DFT results

CsAlSi (space group P63/mmc) / PET-OMAD-S (machine-learned potential) / bulk modulus: 30 GPa
titanium nickel arsenide (TiNiAs) (space group P6$_{3}$/mmc, No. 194) / r2SCAN (remark: doubtful: it relaxed to a cell whose proportions differ from the given one's by over 8%) / bulk modulus: 151 GPa
N$_{4}$IBr$_{3}$Cl$_{4}$ (space group P$\bar{1}$, No. 2) / rVV10 / bulk modulus: 9 GPa
ordered Ba$_{0.5}$Sr$_{0.5}$Li$_{2}$ (space group Immm, No. 71) / MACE-MPA-0 (machine-learned potential) / bulk modulus: 12 GPa
hafnium tantalum titanium nitride (HfTaTi$_{2}$N$_{4}$) (space group Cmmm, No. 65) / PET-OMAD-S (machine-learned potential) / bulk modulus: 281 GPa
Bi$_{2}$GeTe$_{4}$ (space group C2/m, No. 12) / MACE-MPA-0 (machine-learned potential) / bulk modulus: 33 GPa
Y-Ru compound YRu (space group Pm$\bar{3}$m, No. 221) / HSEsol+SOC / bulk modulus: 130 GPa
Sc2SiS (space group R-3m) / PBEsol / bulk modulus: 90 GPa
Ca4Au4BiSb3 (space group P-43m) / SevenNet-0 (machine-learned potential) / bulk modulus: 52 GPa
Ru-Pt-Al compound RuPtAl$_{2}$ (space group Pmmm, No. 47) / MACE-MPA-0 (machine-learned potential) / bulk modulus: 219 GPa
magnesium cobalt manganese oxide (Mg$_{3}$CoMn$_{6}$O$_{16}$) (space group P3m1, No. 156) / SevenNet-l3i5 (machine-learned potential) (remark: not the ground state) / bulk modulus: 134 GPa
RuPd3 (space group Pm-3m) / PBEsol / bulk modulus: 237 GPa